Computed values

At the HSE06+D3 level, Zr2Pt3SSe9 [Cm] shows a mean Zr-site bond distance (CN = 6) of 2.654 Å.
At the PBEsol level, tetragonal SiS2 [I-42d] (sheared by +3.6% between the [110] and [001] axes) shows a theoretical lowest direct band-gap energy E_dir of 2.977 eV.
According to TPSS, InTeBr [C2/m] (remark: doubtful: it includes the strain energy of another functional's geometry) has an E_f of -0.56 eV/atom.
According to rVV10, C2N2O6S2 [C2/c] has a theoretical lowest direct band-gap energy E_dir of 3.716 eV.
According to MS1, K2HfHF5 [Amm2] has a median of the optical transition energies of 11.84 eV.
At the r²SCAN+D3(BJ) level, VSn2TaTe7Se [Pm] shows a reflectance at 589 nm of 40.62 %, a real part of the complex refractive index at 589 nm of 2.842, an extinction coefficient at 589 nm of 2.094, a real part of the complex refractive index at 193 nm of 1.299 and an extinction coefficient at 193 nm of 2.098.
At the BEEF-vdW level, BaSrMg2Si2 [P4mm] (-3.6% [100] uniaxial strain, lateral dimensions fixed) shows a DOS within ~0.2 eV of EF of 0.087 states/eV per atom, a total energy per atom referenced to zero strain of 9.965 meV atom⁻¹ and a tension-positive uniaxial stress of -3.331 GPa.
According to PBEsol, HfTa2VO8 [C222] (at 3 GPa) has a DOS within ~0.4 eV of EF of 0.355 states/eV per atom, a spin polarization near the Fermi level of 82.14 % and a highest spin magnetic moment among all atomic sites of 2.148 Bohr magnetons.
According to r2SCAN, LiTaO3 [R-3c] (+6.75% shear strain between [0001] and [1-100]) has a total energy per atom referenced to zero strain of 18.30 meV atom⁻¹ and a tangential stress of 8.142 GPa.
At the GFN1-xTB (tight binding) level, AuRh7 [Fm-3m] (+1.2% uniaxial strain along [110]) shows a total energy per atom referenced to zero strain of 0.993 meV atom⁻¹ and a tension-positive uniaxial stress of 1.377 GPa.
According to PBEsol, Cr2Pd3Pt3 [Fmmm] (spins alternating (001) planes) has a magnetic moment per atom of 0.00 μ_B/atom.
According to HISS, CaHgAs [C2/m] has a theoretical VBM–CBM gap of 0.79 eV.
At the MACE-MPA-0 (machine-learned potential) level, Hf2Co6B [Fm-3m] (+1.5% (001) biaxial strain) shows a total energy per atom referenced to zero strain of 4.226 meV atom⁻¹ and an average in-plane stress (σxx + σyy)/2 (tensile > 0) of 3.610 GPa.
According to rev-vdW-DF2, BaSr2S3 [C2/c] has an energy relative to the ordered Immm structure of -0.503 meV atom⁻¹.
At the SevenNet-0 (machine-learned potential) level, CaRhF6 [R-3m] shows a min. optical phonon freq. at Γ (imag. as negative) of -91.65 1/cm.
According to AM05, Ag3Co3Al [R3m] (ferromagnetic) has a magnetic moment per atom of 0.48 μ_B/atom.
According to DD-RSH-CAM, C26H18N4Ni [Cmc21] (under an applied pressure of 4.5 GPa) has a theoretical VBM–CBM gap of 2.46 eV.
According to r²SCAN+SOC, MgZnSn [P63/mmc] (on the lattice of MgZnGe) has a DOS within ~0.2 eV of EF of 0.186 states/eV per atom.
At the r2SCAN level, Cs2LiAlH6 [Fm-3m] shows an E_f of -0.30 eV/atom.
According to r²SCAN+rVV10, W3MoS8 [Imm2] (under an applied pressure of 8 GPa) has a V/N of 16.2 A^3/atom.
At the WC level, TaRu [P4/mmm] (-0.75% uniaxial strain along [001]) shows a DOS within ~0.2 eV of EF of 1.014 states/eV per atom and a mean Fermi speed of 4.736 10⁵ m/s.
At the PET-OMAD-S+D3(BJ) (machine-learned potential) level, La2GeBr2 [P-3m1] (remark: doubtful: it relaxed to a cell whose proportions differ from the given one's by over 8%; without LO-TO splitting) shows an ω_max(Γ) of 163 1/cm.
At the RPA@r²SCAN level, AsSb [Fm-3m] shows an E_f of 0.10 eV/atom.
According to MVS, Au (+1.5% (111) biaxial strain) has a reflectance at 589 nm of 92.72 %, a real part of the complex refractive index at 589 nm of 0.215, an extinction coefficient at 589 nm of 3.221, a real part of the complex refractive index at 193 nm of 1.358 and an extinction coefficient at 193 nm of 1.215. Experiment gives unstrained Au (Fm-3m) a refractive index of 0.2 (at 600 nm, interference layer reflectometry).